Computed values

DFT (r2SCAN) predicts that the Fe-Rh-Au compound FeRhAu [P4/nmm] has a mean density of states in a window of roughly ±0.2 eV centred on E_F of 0.986 states/eV per atom, a spin polarization around the Fermi energy of -15.58 % and a largest atomic spin magnetic moment of 3.133 μB. mTASK gives Pt2ZnGe2 [P-3m1] a mean density of states in a window of roughly ±0.2 eV centred on E_F of 0.363 states/eV per atom.